{"compound": "Mg₃CdAs₈", "space_group": "C222", "method": "HSE06", "remark": "doubtful: it includes the strain energy of another functional's geometry", "energy of mixing from CdAs2 and MgAs2 in the I4122 structure [meV/atom]": -0.149}